Computed values

compound  space group  theory  bulk modulus B [GPa]
ReSSe  C2/m  rVV10  49
YZn2AlSi (yttrium zinc aluminum silicide)  Imm2  GGA-PBEsol  94
RbIrS2 (rubidium iridium sulfide)  R-3m  GGA-PBEsol  77
Ag2SnSe2Te  Cmc21  PET-OMat-S (machine-learned potential)  40
Co-Ag-Sn compound Co3Ag2Sn  C2/m  GGA-PBEsol  139
HgCuSe2 (mercury copper selenide)  P3m1  GGA-PBEsol  62
Ta-Ir-Al compound TaIr5Al4  P4/mmm  PET-OMAD-S (machine-learned potential)  240
K2AlO2F  P-3m1  PET-OMat-S (machine-learned potential)  87